Relaxed structures from a DFT study of interstitial Na at the threading edge (a-type) dislocation in SiC (P63mc)

They can include metastable forms and reference structures, such as a clean host or a free molecule. Learned potentials proposed many of the starting structures, and made any amorphous part.

The defect in the dipole's cell (C240NaSi240, charge -2, net moment 1 μB), relaxed in r2SCAN:
481
Lattice="13.9724 -16.1839 0.0157 16.7774 16.1839 -0.0009 0 0 10.0766" pbc="T T T"
Si 8.993 -8.576 0.01
Si 7.482 -5.978 0.012
Si 10.499 -5.941 0.01
Si 5.957 -3.433 0.005
Si 3.014 -3.27 0.012
Si 8.901 -3.337 0.02
Si 11.843 -3.198 0.01
Si 18.023 -3.038 0.011
Si 9.937 -0.525 0.011
Si 15.997 -0.376 0.014
Si 23.393 -0.29 0.027
Si 7.643 2.09 0.025
Si 22.565 2.526 0.045
Si 19.815 2.562 0.045
Si 24.183 5.045 0.014
Si 18.183 5.113 0.017
Si 21.184 5.179 0.027
Si 16.619 7.726 0.005
Si 19.653 7.717 0.012
Si 22.725 7.675 0.012
Si 21.202 10.243 0.01
Si 18.175 10.341 0.005
Si 4.816 -0.772 0.078
Si 7.121 -0.813 0.121
Si 19.127 -0.253 0.132
C 14.845 -13.959 1.892
C 13.496 -11.27 1.893
C 16.624 -11.299 1.9
C 10.43 -11.249 1.888
C 8.992 -8.6 1.889
C 12.036 -8.606 1.892
C 15.114 -8.582 1.895
C 18.234 -8.553 1.898
C 21.33 -8.531 1.899
C 7.479 -6.013 1.884
C 10.501 -5.97 1.891
C 13.525 -5.906 1.894
C 16.613 -5.84 1.894
C 19.763 -5.702 1.898
C 22.896 -5.732 1.89
C 5.957 -3.463 1.868
C 8.91 -3.376 1.892
C 3.027 -3.264 1.893
C 11.845 -3.23 1.898
C 14.871 -3.167 1.899
C 24.637 -3.077 1.896
C 17.993 -3.044 1.906
C 21.38 -2.861 1.872
C 7.311 -0.769 1.936
C 4.682 -0.674 1.926
C 10.027 -0.551 1.885
C 1.847 -0.491 1.872
C 12.942 -0.456 1.887
C 15.915 -0.393 1.894
C 26.588 -0.412 1.885
C 29.617 -0.443 1.89
C 23.585 -0.305 1.868
C 18.837 -0.137 1.939
C 4.085 2.114 1.882
C 7.491 2.058 1.903
C 10.766 2.217 1.882
C 13.863 2.301 1.884
C 25.518 2.313 1.874
C 28.527 2.255 1.885
C 16.829 2.408 1.873
C 19.758 2.52 1.892
C 22.582 2.453 1.9
C 5.813 4.821 1.886
C 8.969 4.888 1.895
C 12.095 4.977 1.887
C 15.151 5.04 1.886
C 24.186 5.014 1.888
C 18.166 5.089 1.892
C 21.181 5.113 1.897
C 22.719 7.639 1.887
C 10.465 7.677 1.885
C 13.562 7.698 1.885
C 16.616 7.71 1.888
C 19.654 7.683 1.889
C 21.201 10.215 1.884
C 18.182 10.326 1.887
C 12.061 10.384 1.88
C 15.144 10.372 1.884
C 16.827 13.029 1.886
C 13.779 13.059 1.882
Si 13.22 -14.857 2.52
Si 11.923 -12.159 2.521
Si 15.018 -12.177 2.518
Si 10.497 -9.492 2.525
Si 13.564 -9.491 2.523
Si 16.67 -9.482 2.519
Si 19.788 -9.503 2.518
Si 8.995 -6.864 2.529
Si 5.946 -6.827 2.53
Si 12.026 -6.84 2.526
Si 15.092 -6.781 2.521
Si 18.218 -6.694 2.517
Si 21.327 -6.66 2.516
Si 7.453 -4.293 2.528
Si 4.456 -4.247 2.527
Si 10.417 -4.219 2.531
Si 13.402 -4.12 2.525
Si 16.499 -4.03 2.523
Si 26.148 -4.011 2.525
Si 22.961 -3.877 2.524
Si 19.727 -3.79 2.519
Si 5.99 -1.753 2.539
Si 8.73 -1.63 2.541
Si 3.204 -1.5 2.538
Si 11.553 -1.441 2.522
Si 14.516 -1.375 2.517
Si 17.584 -1.251 2.524
Si 24.974 -1.302 2.515
Si 28.039 -1.346 2.521
Si 5.652 0.998 2.479
Si 9.283 1.17 2.503
Si 2.365 1.262 2.501
Si 12.423 1.319 2.511
Si 15.453 1.391 2.515
Si 26.943 1.357 2.518
Si 18.368 1.54 2.504
Si 23.963 1.451 2.509
Si 4.201 3.925 2.496
Si 7.412 3.888 2.506
Si 10.584 4.018 2.506
Si 13.673 4.09 2.514
Si 25.652 4.072 2.519
Si 16.691 4.16 2.519
Si 19.693 4.231 2.543
Si 22.648 4.177 2.543
Si 8.923 6.724 2.508
Si 24.227 6.748 2.528
Si 12.031 6.779 2.512
Si 15.099 6.809 2.519
Si 18.134 6.826 2.528
Si 21.181 6.826 2.535
Si 19.67 9.408 2.528
Si 10.475 9.502 2.506
Si 13.589 9.482 2.513
Si 16.646 9.465 2.522
Si 15.268 12.144 2.515
Si 18.277 12.077 2.524
Si 17.082 14.806 2.513
Si 21.878 -0.977 2.558
Si 21.13 1.449 2.605
C 22.192 -1.398 4.262
C 13.258 -14.862 4.42
C 11.942 -12.166 4.417
C 15.032 -12.18 4.418
C 10.505 -9.502 4.416
C 13.572 -9.497 4.418
C 16.673 -9.483 4.422
C 19.789 -9.521 4.426
C 8.998 -6.877 4.412
C 12.027 -6.854 4.417
C 5.944 -6.836 4.41
C 15.088 -6.788 4.422
C 18.216 -6.707 4.424
C 21.327 -6.689 4.425
C 4.458 -4.268 4.397
C 7.454 -4.326 4.401
C 10.417 -4.252 4.413
C 13.385 -4.139 4.419
C 16.486 -4.042 4.427
C 23.02 -4.018 4.43
C 26.182 -4.027 4.425
C 19.741 -3.815 4.423
C 5.997 -1.817 4.355
C 8.766 -1.722 4.41
C 3.246 -1.522 4.41
C 11.525 -1.474 4.414
C 14.468 -1.401 4.414
C 28.099 -1.361 4.417
C 17.486 -1.293 4.415
C 25.074 -1.319 4.41
C 5.545 1.089 4.405
C 9.306 1.19 4.402
C 2.383 1.267 4.411
C 12.382 1.308 4.416
C 15.392 1.38 4.421
C 23.993 1.42 4.4
C 26.986 1.35 4.414
C 18.268 1.621 4.403
C 21.094 1.61 4.427
C 7.4 3.839 4.414
C 4.196 3.94 4.405
C 10.575 4.012 4.409
C 13.654 4.076 4.415
C 25.666 4.06 4.414
C 16.66 4.172 4.416
C 22.664 4.187 4.42
C 19.657 4.27 4.421
C 8.918 6.703 4.411
C 24.232 6.747 4.414
C 12.033 6.763 4.412
C 15.093 6.807 4.414
C 18.122 6.835 4.412
C 21.179 6.827 4.412
C 19.67 9.402 4.407
C 10.498 9.459 4.411
C 13.602 9.473 4.411
C 16.652 9.463 4.409
C 15.296 12.133 4.407
C 18.296 12.066 4.404
C 17.132 14.789 4.408
Si 14.866 -13.967 5.04
Si 10.438 -11.262 5.043
Si 13.509 -11.278 5.039
Si 16.631 -11.303 5.033
Si 8.994 -8.608 5.047
Si 12.038 -8.615 5.043
Si 15.116 -8.588 5.039
Si 18.237 -8.567 5.036
Si 21.328 -8.552 5.035
Si 7.476 -6.025 5.049
Si 10.495 -5.984 5.048
Si 13.516 -5.915 5.042
Si 16.609 -5.846 5.039
Si 22.925 -5.8 5.037
Si 19.763 -5.719 5.027
Si 3.058 -3.275 5.038
Si 11.815 -3.245 5.042
Si 14.841 -3.173 5.04
Si 24.665 -3.086 5.027
Si 17.985 -3.043 5.04
Si 21.509 -2.971 4.978
Si 4.804 -0.68 5.008
Si 12.881 -0.469 5.046
Si 29.676 -0.453 5.047
Si 15.846 -0.392 5.05
Si 23.604 -0.364 4.971
Si 26.646 -0.423 5.036
Si 18.67 -0.05 5.001
Si 7.486 1.887 5.026
Si 4.071 2.126 5.011
Si 10.753 2.21 5.025
Si 28.551 2.243 5.04
Si 13.829 2.283 5.041
Si 25.522 2.288 5.039
Si 22.573 2.416 5.033
Si 19.721 2.531 5.05
Si 5.82 4.791 5.02
Si 8.95 4.845 5.018
Si 12.084 4.962 5.03
Si 15.133 5.036 5.041
Si 24.192 5.006 5.047
Si 18.145 5.098 5.049
Si 21.177 5.098 5.045
Si 10.471 7.647 5.025
Si 22.717 7.63 5.048
Si 13.562 7.691 5.034
Si 16.613 7.71 5.041
Si 19.653 7.678 5.046
Si 21.205 10.209 5.046
Si 18.194 10.321 5.04
Si 12.075 10.373 5.028
Si 15.158 10.368 5.035
Si 16.862 13.022 5.034
Si 13.815 13.055 5.026
Si 5.968 -3.478 5.052
Si 8.896 -3.414 5.055
Si 7.321 -0.89 5.107
Si 9.958 -0.569 5.053
Si 1.925 -0.499 5.053
Si 16.772 2.421 5.06
Na 21.08 -0.445 5.806
C 14.861 -13.962 6.935
C 13.502 -11.266 6.929
C 16.623 -11.299 6.929
C 10.438 -11.245 6.929
C 9.002 -8.581 6.928
C 12.037 -8.596 6.93
C 15.113 -8.581 6.933
C 18.233 -8.568 6.936
C 21.33 -8.544 6.937
C 7.482 -6.001 6.924
C 10.491 -5.95 6.93
C 13.518 -5.896 6.933
C 16.612 -5.842 6.937
C 19.752 -5.726 6.931
C 22.885 -5.738 6.94
C 5.948 -3.502 6.914
C 8.862 -3.354 6.925
C 3.039 -3.282 6.909
C 11.808 -3.22 6.928
C 14.851 -3.161 6.931
C 17.986 -3.06 6.939
C 24.613 -3.06 6.93
C 21.332 -2.849 6.915
C 5.119 -0.791 6.891
C 6.758 -0.843 6.946
C 9.794 -0.552 6.938
C 2.036 -0.507 6.936
C 12.854 -0.463 6.932
C 15.883 -0.401 6.933
C 26.613 -0.415 6.926
C 29.686 -0.448 6.936
C 18.913 -0.267 6.889
C 23.535 -0.319 6.893
C 4.092 2.119 6.921
C 7.571 2.071 6.931
C 10.787 2.23 6.926
C 13.862 2.3 6.932
C 25.518 2.309 6.925
C 28.543 2.252 6.929
C 16.847 2.38 6.943
C 19.727 2.596 6.931
C 22.625 2.552 6.911
C 5.824 4.797 6.924
C 8.984 4.896 6.916
C 12.102 4.987 6.923
C 15.155 5.04 6.93
C 18.15 5.123 6.929
C 24.205 5.054 6.927
C 21.179 5.173 6.916
C 10.466 7.68 6.923
C 13.564 7.707 6.925
C 16.611 7.727 6.925
C 19.646 7.708 6.922
C 22.722 7.667 6.924
C 21.196 10.22 6.92
C 18.183 10.335 6.92
C 12.057 10.396 6.923
C 15.148 10.385 6.923
C 16.851 13.033 6.918
C 13.788 13.068 6.917
Si 21.317 -4.757 7.547
Si 25.165 0.544 7.548
Si 9.107 3.079 7.544
Si 7.382 5.772 7.544
Si 10.51 5.857 7.548
Si 12.017 8.597 7.55
Si 13.636 11.288 7.549
Si 15.387 13.963 7.549
Si 16.518 -13.106 7.562
Si 13.355 -13.045 7.562
Si 11.987 -10.367 7.562
Si 15.08 -10.384 7.559
Si 18.228 -10.427 7.558
Si 8.96 -10.316 7.569
Si 7.486 -7.714 7.57
Si 10.517 -7.703 7.567
Si 13.563 -7.686 7.562
Si 16.66 -7.664 7.559
Si 19.777 -7.6 7.555
Si 22.874 -7.586 7.563
Si 5.955 -5.179 7.57
Si 8.958 -5.093 7.573
Si 11.961 -5.002 7.563
Si 15.019 -4.959 7.56
Si 18.131 -4.876 7.558
Si 24.492 -4.861 7.556
Si 4.578 -2.491 7.552
Si 7.329 -2.54 7.582
Si 10.233 -2.329 7.565
Si 13.244 -2.252 7.561
Si 16.311 -2.186 7.563
Si 26.265 -2.187 7.557
Si 19.466 -2.052 7.573
Si 23.098 -2.074 7.561
Si 3.758 0.339 7.563
Si 8.058 0.322 7.591
Si 0.566 0.449 7.555
Si 11.214 0.452 7.564
Si 14.272 0.521 7.57
Si 28.217 0.484 7.563
Si 17.268 0.613 7.576
Si 22.344 0.888 7.62
Si 5.836 2.918 7.554
Si 12.265 3.193 7.556
Si 27.072 3.174 7.561
Si 15.303 3.264 7.572
Si 24.125 3.324 7.569
Si 18.24 3.397 7.583
Si 21.19 3.483 7.574
Si 13.605 5.92 7.557
Si 16.636 5.976 7.567
Si 19.656 5.992 7.571
Si 22.713 5.954 7.572
Si 21.188 8.51 7.567
Si 15.096 8.614 7.557
Si 18.142 8.593 7.562
Si 19.729 11.16 7.561
Si 16.707 11.264 7.555
Si 18.428 13.904 7.555
Si 20.061 0.946 7.654
C 7.488 -7.7 9.45
C 5.959 -5.151 9.444
C 4.525 -2.479 9.437
C 3.569 0.372 9.435
C 8.286 0.374 9.449
C 11.332 0.477 9.446
C 25.056 0.558 9.438
C 27.041 3.189 9.446
C 15.349 3.281 9.45
C 24.091 3.319 9.445
C 21.198 3.515 9.442
C 22.716 5.968 9.449
C 21.193 8.521 9.449
C 12.017 8.606 9.448
C 13.62 11.295 9.446
C 16.69 11.273 9.45
C 18.378 13.916 9.447
C 15.341 13.971 9.445
C 14.444 -15.721 9.454
C 16.485 -13.092 9.463
C 13.321 -13.033 9.456
C 11.975 -10.358 9.455
C 15.068 -10.375 9.46
C 18.225 -10.424 9.465
C 8.949 -10.312 9.451
C 10.519 -7.698 9.455
C 13.565 -7.676 9.459
C 16.662 -7.657 9.461
C 19.774 -7.59 9.463
C 22.875 -7.578 9.465
C 8.978 -5.084 9.455
C 11.979 -4.988 9.459
C 15.036 -4.946 9.459
C 18.142 -4.864 9.462
C 24.48 -4.854 9.457
C 21.314 -4.758 9.454
C 7.402 -2.517 9.451
C 10.293 -2.307 9.456
C 13.299 -2.236 9.458
C 16.37 -2.174 9.464
C 26.22 -2.182 9.458
C 23.041 -2.076 9.461
C 19.556 -2.045 9.488
C 14.369 0.539 9.455
C 28.143 0.494 9.452
C 17.422 0.619 9.453
C 22.043 0.846 9.484
C 20.404 0.877 9.501
C 5.834 2.888 9.457
C 9.147 3.108 9.456
C 12.308 3.213 9.452
C 18.293 3.387 9.45
C 7.383 5.781 9.452
C 10.524 5.874 9.452
C 13.621 5.932 9.451
C 16.653 5.977 9.453
C 19.662 6.006 9.451
C 15.096 8.62 9.45
C 18.139 8.599 9.451
C 19.715 11.166 9.451
Si 14.817 -13.956 10.079
Si 13.483 -11.26 10.079
Si 16.609 -11.295 10.079
Si 10.418 -11.237 10.081
Si 12.032 -8.588 10.082
Si 15.11 -8.573 10.078
Si 18.233 -8.563 10.076
Si 21.33 -8.535 10.078
Si 13.528 -5.882 10.081
Si 16.621 -5.829 10.076
Si 19.755 -5.724 10.076
Si 22.881 -5.725 10.072
Si 14.887 -3.14 10.083
Si 24.583 -3.047 10.08
Si 21.319 -2.888 10.071
Si 1.915 -0.492 10.067
Si 12.944 -0.441 10.081
Si 26.521 -0.399 10.078
Si 29.61 -0.437 10.082
Si 4.043 2.116 10.076
Si 10.838 2.243 10.072
Si 13.92 2.313 10.077
Si 25.472 2.317 10.074
Si 28.496 2.26 10.077
Si 16.916 2.384 10.08
Si 5.825 4.796 10.063
Si 9.001 4.911 10.071
Si 12.121 4.997 10.072
Si 15.178 5.047 10.079
Si 10.471 7.691 10.066
Si 13.568 7.714 10.072
Si 12.046 10.407 10.065
Si 15.138 10.392 10.073
Si 16.818 13.046 10.076
Si 13.754 13.08 10.069

The defect in the dipole's cell (C240NaSi240, charge -1), relaxed in r2SCAN:
481
Lattice="13.9724 -16.1839 0.0157 16.7774 16.1839 -0.0009 0 0 10.0766" pbc="T T T"
Si 3.013 -3.278 0.004
Si 8.899 -3.335 0.007
Si 4.058 2.114 0.006
Si 7.644 2.105 0.019
Si 19.819 2.545 0.013
Si 22.567 2.508 0.016
Si 18.187 5.106 0.006
Si 21.188 5.167 0.013
Si 4.806 -0.777 0.075
Si 7.106 -0.804 0.109
Si 19.115 -0.242 0.092
C 5.958 -3.482 1.847
C 14.864 -13.962 1.894
C 10.44 -11.25 1.885
C 13.507 -11.271 1.893
C 16.637 -11.305 1.902
C 8.997 -8.605 1.882
C 12.041 -8.605 1.889
C 15.12 -8.583 1.895
C 18.237 -8.554 1.9
C 21.336 -8.528 1.903
C 7.482 -6.021 1.875
C 10.5 -5.968 1.885
C 13.526 -5.904 1.892
C 16.615 -5.838 1.895
C 19.765 -5.728 1.893
C 22.904 -5.731 1.901
C 8.9 -3.368 1.883
C 3.029 -3.273 1.886
C 11.839 -3.225 1.894
C 14.865 -3.161 1.896
C 24.65 -3.073 1.905
C 17.99 -3.04 1.904
C 21.407 -2.87 1.886
C 7.282 -0.758 1.936
C 4.676 -0.687 1.924
C 1.852 -0.494 1.871
C 10.008 -0.542 1.882
C 12.919 -0.45 1.886
C 15.864 -0.379 1.882
C 26.614 -0.411 1.89
C 29.63 -0.443 1.891
C 23.655 -0.291 1.856
C 18.764 -0.125 1.874
C 4.118 2.098 1.892
C 7.503 2.062 1.901
C 10.76 2.22 1.891
C 13.853 2.308 1.882
C 25.534 2.315 1.874
C 28.542 2.254 1.886
C 16.821 2.415 1.869
C 22.593 2.444 1.88
C 19.758 2.506 1.867
C 5.823 4.825 1.888
C 8.974 4.895 1.897
C 12.095 4.982 1.889
C 15.149 5.044 1.883
C 24.192 5.007 1.88
C 18.167 5.084 1.88
C 21.185 5.104 1.882
C 22.724 7.63 1.878
C 10.47 7.682 1.888
C 13.565 7.701 1.885
C 16.619 7.707 1.883
C 19.657 7.675 1.88
C 21.204 10.203 1.873
C 18.186 10.319 1.882
C 12.067 10.387 1.884
C 15.149 10.371 1.884
C 16.833 13.026 1.885
C 13.788 13.059 1.885
Si 13.233 -14.859 2.522
Si 11.931 -12.16 2.52
Si 15.029 -12.18 2.518
Si 10.503 -9.496 2.521
Si 13.57 -9.492 2.521
Si 16.676 -9.485 2.52
Si 19.794 -9.496 2.52
Si 8.998 -6.872 2.521
Si 5.948 -6.839 2.521
Si 12.028 -6.84 2.521
Si 15.094 -6.781 2.521
Si 18.213 -6.702 2.521
Si 21.341 -6.663 2.523
Si 4.452 -4.263 2.514
Si 7.452 -4.306 2.514
Si 10.413 -4.217 2.52
Si 13.4 -4.119 2.521
Si 16.498 -4.026 2.521
Si 26.157 -4.009 2.531
Si 19.732 -3.878 2.504
Si 22.973 -3.877 2.539
Si 5.971 -1.782 2.509
Si 8.712 -1.622 2.519
Si 3.197 -1.512 2.531
Si 11.538 -1.437 2.518
Si 14.488 -1.373 2.515
Si 25.016 -1.299 2.531
Si 28.054 -1.347 2.526
Si 17.496 -1.213 2.473
Si 5.727 0.966 2.466
Si 9.274 1.182 2.502
Si 2.386 1.254 2.5
Si 12.416 1.327 2.511
Si 15.441 1.408 2.511
Si 26.957 1.358 2.521
Si 18.361 1.536 2.488
Si 23.982 1.464 2.514
Si 4.217 3.918 2.496
Si 7.42 3.902 2.497
Si 10.587 4.026 2.508
Si 13.673 4.097 2.513
Si 25.66 4.071 2.517
Si 16.69 4.164 2.512
Si 19.695 4.221 2.525
Si 22.652 4.167 2.528
Si 8.931 6.734 2.511
Si 24.231 6.739 2.52
Si 12.034 6.785 2.514
Si 15.1 6.811 2.517
Si 18.137 6.819 2.52
Si 21.184 6.814 2.524
Si 19.671 9.397 2.52
Si 10.483 9.508 2.512
Si 13.594 9.484 2.515
Si 16.648 9.46 2.518
Si 15.273 12.141 2.516
Si 18.277 12.068 2.519
Si 17.087 14.802 2.513
Si 22.058 -0.945 2.573
Si 21.139 1.45 2.583
Na 19.869 -1.458 3.436
C 5.956 -1.87 4.326
C 13.277 -14.864 4.422
C 11.952 -12.168 4.416
C 15.045 -12.183 4.419
C 10.511 -9.505 4.412
C 13.579 -9.497 4.417
C 16.682 -9.486 4.423
C 19.794 -9.511 4.429
C 9.002 -6.883 4.405
C 12.028 -6.851 4.413
C 5.947 -6.844 4.401
C 15.092 -6.786 4.421
C 18.22 -6.7 4.427
C 21.332 -6.676 4.43
C 4.447 -4.289 4.386
C 7.454 -4.335 4.39
C 10.411 -4.244 4.403
C 13.381 -4.132 4.417
C 16.478 -4.03 4.426
C 23.025 -3.984 4.447
C 26.189 -4.019 4.43
C 19.741 -3.806 4.423
C 8.746 -1.701 4.399
C 3.241 -1.533 4.405
C 11.509 -1.465 4.413
C 14.473 -1.393 4.412
C 28.099 -1.359 4.421
C 17.552 -1.255 4.407
C 22.082 -1.286 4.362
C 25.047 -1.303 4.423
C 5.665 1.053 4.412
C 9.247 1.179 4.42
C 2.421 1.258 4.412
C 12.363 1.314 4.417
C 26.993 1.35 4.416
C 15.382 1.389 4.416
C 23.988 1.417 4.404
C 18.259 1.636 4.401
C 21.074 1.612 4.401
C 4.219 3.927 4.406
C 7.41 3.874 4.411
C 10.571 4.012 4.412
C 13.651 4.081 4.413
C 25.672 4.056 4.411
C 16.655 4.18 4.409
C 22.662 4.178 4.406
C 19.656 4.278 4.402
C 8.923 6.717 4.414
C 24.236 6.739 4.406
C 12.033 6.767 4.414
C 15.092 6.81 4.411
C 18.122 6.834 4.404
C 21.182 6.822 4.402
C 19.668 9.392 4.398
C 10.501 9.473 4.417
C 13.603 9.477 4.412
C 16.653 9.461 4.406
C 15.3 12.133 4.408
C 18.296 12.06 4.399
C 17.136 14.786 4.408
Si 14.887 -13.97 5.042
Si 10.443 -11.267 5.04
Si 13.516 -11.281 5.039
Si 16.641 -11.31 5.035
Si 8.997 -8.617 5.041
Si 12.041 -8.617 5.04
Si 15.121 -8.589 5.039
Si 18.239 -8.56 5.039
Si 21.334 -8.538 5.041
Si 7.479 -6.041 5.041
Si 10.494 -5.987 5.041
Si 13.517 -5.913 5.041
Si 16.609 -5.84 5.041
Si 22.93 -5.776 5.046
Si 19.77 -5.708 5.036
Si 5.954 -3.528 5.045
Si 8.892 -3.425 5.046
Si 3.053 -3.289 5.033
Si 11.813 -3.241 5.04
Si 14.837 -3.167 5.041
Si 24.677 -3.072 5.039
Si 4.792 -0.705 4.999
Si 12.877 -0.463 5.046
Si 15.855 -0.373 5.047
Si 23.543 -0.355 5.023
Si 26.637 -0.423 5.042
Si 7.492 2.019 5.034
Si 4.114 2.112 5.017
Si 10.737 2.213 5.036
Si 28.561 2.241 5.042
Si 13.819 2.292 5.041
Si 25.522 2.283 5.04
Si 22.562 2.404 5.025
Si 19.72 2.545 5.033
Si 5.821 4.813 5.025
Si 8.965 4.873 5.023
Si 12.087 4.967 5.032
Si 15.133 5.042 5.038
Si 24.192 4.994 5.039
Si 18.146 5.099 5.04
Si 21.179 5.092 5.032
Si 22.721 7.619 5.039
Si 10.477 7.662 5.03
Si 13.565 7.696 5.035
Si 16.615 7.708 5.037
Si 19.654 7.668 5.037
Si 21.201 10.188 5.039
Si 18.194 10.313 5.035
Si 12.081 10.382 5.033
Si 15.161 10.368 5.035
Si 16.864 13.018 5.033
Si 13.82 13.057 5.03
Si 17.972 -3.044 5.051
Si 21.552 -2.905 5.058
Si 7.263 -1.023 5.096
Si 9.948 -0.56 5.061
Si 1.925 -0.505 5.054
Si 29.678 -0.454 5.05
Si 18.675 0.031 5.137
Si 16.763 2.436 5.055
C 14.877 -13.963 6.936
C 13.511 -11.267 6.929
C 16.633 -11.301 6.931
C 10.445 -11.248 6.926
C 9.006 -8.587 6.921
C 12.043 -8.596 6.927
C 15.119 -8.58 6.932
C 18.237 -8.564 6.937
C 21.336 -8.537 6.94
C 7.486 -6.006 6.915
C 10.494 -5.95 6.923
C 13.521 -5.894 6.931
C 16.615 -5.837 6.938
C 19.758 -5.722 6.937
C 22.892 -5.734 6.948
C 5.955 -3.503 6.906
C 8.868 -3.353 6.913
C 3.046 -3.285 6.902
C 11.809 -3.217 6.924
C 14.853 -3.156 6.931
C 17.997 -3.055 6.941
C 24.623 -3.061 6.94
C 5.133 -0.786 6.873
C 6.768 -0.81 6.887
C 2.048 -0.509 6.936
C 9.792 -0.546 6.938
C 12.847 -0.459 6.93
C 15.876 -0.395 6.928
C 26.631 -0.416 6.932
C 29.7 -0.449 6.938
C 18.887 -0.281 6.931
C 23.583 -0.333 6.915
C 4.114 2.117 6.921
C 7.578 2.094 6.932
C 10.781 2.235 6.931
C 13.856 2.304 6.931
C 25.529 2.303 6.924
C 28.556 2.25 6.93
C 16.84 2.384 6.935
C 22.625 2.527 6.896
C 19.73 2.577 6.908
C 5.831 4.806 6.927
C 8.99 4.908 6.919
C 12.102 4.991 6.925
C 15.154 5.042 6.926
C 24.207 5.041 6.919
C 18.155 5.116 6.919
C 21.182 5.159 6.904
C 10.471 7.687 6.926
C 13.567 7.709 6.925
C 16.616 7.724 6.92
C 19.651 7.7 6.914
C 22.726 7.659 6.915
C 21.2 10.215 6.912
C 18.188 10.331 6.915
C 12.064 10.399 6.927
C 15.154 10.384 6.922
C 16.859 13.031 6.917
C 13.797 13.068 6.92
C 21.342 -2.859 6.954
Si 4.581 -2.497 7.544
Si 22.329 0.826 7.54
Si 7.388 5.786 7.548
Si 16.529 -13.105 7.564
Si 13.365 -13.046 7.562
Si 11.992 -10.369 7.56
Si 15.086 -10.384 7.559
Si 18.231 -10.42 7.56
Si 8.962 -10.326 7.562
Si 7.489 -7.724 7.562
Si 10.52 -7.708 7.561
Si 13.568 -7.686 7.56
Si 16.664 -7.659 7.559
Si 19.781 -7.594 7.557
Si 22.882 -7.577 7.567
Si 5.958 -5.189 7.562
Si 8.961 -5.101 7.565
Si 11.965 -5.003 7.56
Si 15.022 -4.956 7.56
Si 18.137 -4.87 7.559
Si 24.501 -4.856 7.563
Si 21.327 -4.753 7.562
Si 7.341 -2.548 7.568
Si 10.24 -2.328 7.562
Si 13.247 -2.248 7.559
Si 16.318 -2.18 7.561
Si 26.273 -2.185 7.563
Si 23.103 -2.068 7.568
Si 19.507 -2.043 7.556
Si 3.762 0.342 7.563
Si 8.08 0.34 7.583
Si 0.574 0.448 7.556
Si 11.216 0.459 7.566
Si 14.267 0.526 7.564
Si 25.181 0.539 7.555
Si 28.228 0.482 7.565
Si 17.253 0.624 7.587
Si 20.107 0.895 7.564
Si 5.84 2.934 7.564
Si 9.117 3.099 7.554
Si 12.265 3.201 7.558
Si 27.079 3.171 7.559
Si 15.303 3.269 7.569
Si 24.122 3.306 7.559
Si 18.249 3.386 7.57
Si 21.193 3.461 7.557
Si 10.518 5.87 7.551
Si 13.61 5.924 7.557
Si 22.714 5.94 7.561
Si 16.642 5.972 7.561
Si 19.662 5.981 7.561
Si 21.192 8.5 7.559
Si 12.024 8.603 7.553
Si 15.102 8.613 7.556
Si 18.147 8.586 7.556
Si 19.733 11.152 7.555
Si 13.644 11.289 7.552
Si 16.712 11.261 7.553
Si 18.431 13.9 7.553
Si 15.394 13.962 7.55
C 8.954 -10.317 9.445
C 7.492 -7.705 9.441
C 10.523 -7.698 9.45
C 5.963 -5.157 9.433
C 8.978 -5.081 9.448
C 4.525 -2.481 9.426
C 7.398 -2.505 9.434
C 3.576 0.372 9.431
C 8.274 0.38 9.439
C 0.48 0.463 9.439
C 11.323 0.482 9.446
C 14.355 0.544 9.449
C 17.4 0.63 9.444
C 25.073 0.558 9.442
C 22.046 0.833 9.442
C 20.402 0.869 9.447
C 27.051 3.187 9.445
C 15.344 3.284 9.447
C 24.097 3.311 9.435
C 18.293 3.382 9.436
C 21.202 3.507 9.425
C 16.656 5.975 9.446
C 19.666 6 9.44
C 22.72 5.961 9.439
C 21.197 8.515 9.44
C 15.1 8.619 9.448
C 18.144 8.594 9.444
C 19.719 11.16 9.444
C 13.627 11.296 9.449
C 16.696 11.271 9.448
C 18.383 13.913 9.444
C 15.349 13.97 9.446
C 16.503 -13.095 9.467
C 13.334 -13.034 9.457
C 11.983 -10.358 9.452
C 15.078 -10.375 9.461
C 18.232 -10.42 9.467
C 13.57 -7.675 9.457
C 16.667 -7.654 9.462
C 19.778 -7.589 9.464
C 22.88 -7.572 9.47
C 11.98 -4.986 9.455
C 15.038 -4.943 9.459
C 18.146 -4.862 9.463
C 24.487 -4.851 9.465
C 21.319 -4.759 9.467
C 10.29 -2.303 9.451
C 13.296 -2.231 9.457
C 16.368 -2.168 9.463
C 26.23 -2.181 9.464
C 23.053 -2.077 9.471
C 19.563 -2.045 9.481
C 28.155 0.494 9.454
C 5.845 2.894 9.462
C 9.149 3.116 9.461
C 12.303 3.218 9.454
C 7.389 5.788 9.455
C 10.527 5.881 9.455
C 13.622 5.935 9.45
C 12.022 8.61 9.451
Si 14.828 -13.958 10.081
Si 13.491 -11.261 10.079
Si 16.618 -11.295 10.081
Si 10.425 -11.24 10.078
Si 8.996 -8.583 10.08
Si 12.037 -8.59 10.079
Si 15.116 -8.573 10.078
Si 18.237 -8.559 10.077
Si 21.337 -8.527 10.08
Si 7.484 -5.986 10.08
Si 10.502 -5.943 10.08
Si 13.531 -5.882 10.078
Si 16.625 -5.825 10.075
Si 19.761 -5.726 10.067
Si 22.888 -5.719 10.08
Si 5.954 -3.441 10.062
Si 11.845 -3.197 10.082
Si 14.889 -3.136 10.08
Si 18.032 -3.031 10.08
Si 24.592 -3.043 10.088
Si 21.33 -2.878 10.079
Si 1.916 -0.497 10.066
Si 9.932 -0.521 10.081
Si 12.936 -0.438 10.079
Si 15.983 -0.366 10.077
Si 26.533 -0.399 10.083
Si 29.616 -0.438 10.084
Si 23.402 -0.283 10.081
Si 10.837 2.249 10.076
Si 13.916 2.319 10.074
Si 25.479 2.316 10.073
Si 28.505 2.258 10.078
Si 16.915 2.39 10.074
Si 5.832 4.807 10.065
Si 9.006 4.923 10.073
Si 12.123 5.004 10.073
Si 24.186 5.035 10.081
Si 15.179 5.05 10.075
Si 10.476 7.699 10.069
Si 13.571 7.717 10.072
Si 16.623 7.722 10.077
Si 19.656 7.708 10.08
Si 22.728 7.665 10.079
Si 21.204 10.233 10.077
Si 18.178 10.334 10.077
Si 12.053 10.411 10.069
Si 15.142 10.39 10.073
Si 16.821 13.042 10.075
Si 13.761 13.08 10.072
